Calculated properties

We ran r2SCAN on r2SCAN+rVV10 geometries on a substrate-free HfO2 film with a thickness of 5 cation layers, cut parallel to the (111) plane of the polar Pca21 crystal (polar along c, added OH⁻/H⁺ ion pairs at 2 per 45 Å² cell, anion on the positive face and cation on the negative) (remark: not checked against measurements; includes the effect of the field from its faces' net charge) and found that its surface excess energy per unit area relative to the parent crystal and gaseous H2O at 0 K, averaged over both sides is 0.833 J m⁻², its energy measured from the monoclinic (P21/c) bulk and a reservoir of free H2O at 0 K is 295.3 meV per cation and its reaction energy ΔE per +/− charge pair deposited on the surfaces of the adsorbate-free slab, with H2O as reactant (negative if downhill) is -1.874 eV.